* CaLa₂P in R3̄m, No. 166: DFT (r2SCAN) cell parameter a 4.125 Å, c-axis lattice parameter 30.73 Å, crystallographic density Dx 3.839 g/cm3, average nearest-neighbour interatomic distance 3.209 Å, separation of the closest pair of atoms 2.904 Å
* ZrTi₃Sb₂P₂ in P3m1, No. 156, neutral antisite Sb on the P sublattice (next to 6 Ti), 32-atom simulation cell: MS-PBEl D(E) averaged from about 0.4 eV below to about 0.4 eV above EF 0.412 states/eV per atom
* Hf₂Cu₂SnSiAsP in I2₁2₁2₁, No. 24: SevenNet-0 (machine-learned potential) ΔEf -0.48 eV/atom
* BaCu₂O₂ in I4₁/amd, No. 141, Ni incorporated on the Cu sublattice, substitution level 1/12: mBEEF computed max. energy gap near EF 1.331 eV, computed occupied-unoccupied gap 1.331 eV